| crystal | space group | theory | calculated least direct gap [eV] |
|---|---|---|---|
| PbF4 | I41/amd | HSE06 | 3.23 |
| orthorhombic bismuth indate | Pnma | HSE06 | 3.82 |